DFT results

amorphous Ga-Zn oxide (Ga:Zn = 5:1), Ga atom (bonded to 4 O; 2.41 Å from the defect) at interstitial H (charge +1; as a hydroxyl; nearest metals Ga at 2.4 Å, Ga at 2.5 Å, Ga at 2.9 Å, Ga at 3.1 Å and Zn at 3.3 Å) by LAK on r²SCAN geometries (remark: such values missed their lab check; a learned potential made the glass) => ⁷¹Ga C_Q -20.9 MHz
amorphous InGaO_x (In/Ga = 1/2), O atom (bonded to 1 In and 3 Ga; 2.86 Å from the defect) at an O vacancy holding two H (charge 0; as two H on metals; the missing O was bonded to 2 In and 1 Ga; nearest metals Ga at 1.9 Å, Ga at 2.7 Å, In at 2.9 Å, Ga at 3.2 Å and In at 3.3 Å) by r2SCAN meta-GGA (remark: such values missed their lab check; a learned potential made the glass) => ¹⁷O C_Q -1.98 MHz, ηQ 0.29
bare iridium (111) substrate, band of the antisymmetric C-H stretch of CH3 bonded to Pt (6 modes per cell) at the reacting site after the step Pt(MeCp)Me3 → C9H15Pt* + H* (Pt(MeCp)Me3 dissociates at a C-H bond of the ring's methyl), A_cell = 1.0 nm² by rev-vdW-DF2 (remark: the product may have lower forms) => mean bond distance of the stretching bonds 1.100 Å
5-atom Pt cluster on hydroxylated monoclinic HfO2(-111), with 2.3 terminal OH and 2.3 bridging OH per nm², without surface reaction by rev-vdW-DF2 (remark: the same calculation in r2SCAN+rVV10 missed its lab check; the flat form isn't level) => E(heaped or upright) − E(flat-lying) 0.00 eV
alpha-Al2O3 (space group R-3c), Y on Al's site next to interstitial O, charge -1, spin 1/2, about C1 symmetry, nucleus: O with 2 Al at 1.85 Å, 1 O at 1.86 Å and 1 Y at 2.18 Å, part of the defect, 1.86 Å from the atom with the most spin by HSE06 hybrid DFT (remark: this charge is never the stable one) => atomic p spin population ρp (PAW sphere) 0.377 electrons
Si2Zr (space group #63), Re at the Si position (ReSi), lowest-energy inequivalent site by optB86b-vdW on r²SCAN geometries (remark: not checked against measurements) => solution energy of Re relative to bulk Re and bulk Si 2.29 eV
amorphous 1:4:1 indium-gallium-zinc oxide, O atom (bonded to 2 Ga and 1 Zn; 2.72 Å from the defect) at an O vacancy holding two H (charge +2; as one H on metal and a hydroxyl; the missing O was bonded to 3 Ga; nearest metals Ga at 1.5 Å, Zn at 2.9 Å, Ga at 3.0 Å, Ga at 3.0 Å and Ga at 3.0 Å) by HSE06 on r²SCAN geometries (remark: such values missed their lab check; a learned potential made the glass; includes a lasting rearrangement of the glass) => ¹⁷O C_Q 4.90 MHz
ordered AlSb0.5As0.5 (space group #115), O at the Sb position (OSb), chemically ordered alloy by r²SCAN+rVV10 with HSE06 band edges (remark: spin-orbit coupling matters here, and is left out; this method missed its lab check) => (+/-) defect level above the top of the valence band 0.52 eV, (+/-) defect level below the bottom of the conduction band 0.82 eV
clean NiSi(010) slab (Miller indices referred to the Pnma cell with b shortest), surface Ni atom (bonded to 4 Si, and to W of the adsorbate; 0.1 Å above the adsorbate-free surface's top heavy atom) beside intact adsorbed W(NtBu)2(NMe2)2, at a coverage of 0.44/nm² by r²SCAN on r²SCAN+rVV10 geometries (remark: the thin slab distorts; the surface is metastable, as it has a lower form; partly dissociated, with a bond stretched by over 18%) => Ni Bader charge (ground state) -0.66 e, net Bader charge of the core-ionized nickel atom, core-hole charge included -0.29 e
O vacancy with 2 neighboring O replaced by 2 N, near the a-La2O3/a-SiO2 interface, 1.8 Å into the a-La2O3 from interface 1 by r2SCAN meta-GGA (remark: one site in one model; a metastable level in HSE06; the glass itself may hold the carrier; a lower electronic state wasn't relaxed; the defect moves or rebonds away from this site; includes a wider rearrangement of the stack; the same calculation in HSE06 missed its lab check) => -1/-2 CTL referenced to the VBM of amorphous La2O3 3.68 eV
ordered Hf0.5Zr0.5O2 (space group #7), H–Y complex (H_i–Y_Zr), net magnetization 1 μB (q = +1), 0 μB (q = 0), metastable geometry for q = 0 by HSE06 hybrid DFT (remark: the same atoms are lower as another defect; the host itself traps this carrier about as well) => (+/0) defect level above the top of the valence band 0.51 eV, (+/0) defect level below the bottom of the conduction band 5.11 eV
amorphous 3:1:1 indium-gallium-zinc oxide, O atom (neighbours Ga at 1.90 Å (which has 5 O), In at 2.01 Å (4 O), In at 2.03 Å (5 O); 2.67 Å from the defect) at an O vacancy (charge 0; the missing O was bonded to 4 In; nearest metals In at 1.9 Å, In at 2.3 Å, In at 2.6 Å, In at 2.6 Å and In at 2.8 Å), smeared by 1 eV, energy axis anchored to the peak position measured for ZnO by r²SCAN with a full core hole (remark: such values missed their lab check; a learned potential made the glass; it may ionize in a larger cell) => O K-edge onset energy (σ = 0.25 Mb) 531.32 eV, center of mass of the O K-edge XAS spectrum between 528 and 548 eV 538.88 eV, 1st peak energy in O K-XANES (of 5 peaks) 532.3 eV, energy of the 2nd of 5 maxima in the oxygen K-edge X-ray absorption spectrum 533.9 eV, O K-edge absorption peak energy (3rd of 5 peaks) 536.3 eV, oxygen K-edge absorption peak energy (4th of 5 peaks) 539.8 eV